Simulation summary

r2SCAN+rVV10 run on benzaldehyde adsorbed on α-cristobalite SiO2(101) with 2.4 OSiMe3 and 2.4 OH per nm², coverage 0.61 × 10¹⁴ cm⁻², molecular state (remark: distant slab atoms move, so it may depend on the cell's size; one of several forms of this termination; at best metastable, as a reacted form is lower in r2SCAN+rVV10) finished: adsorption-induced deformation energy of the surface = 0.23 eV, adsorbate distortion energy = 0.03 eV, adsorbate-surface interaction energy relative to the deformed fragments = -1.06 eV, nonlocal dispersion component of E_ads = -0.42 eV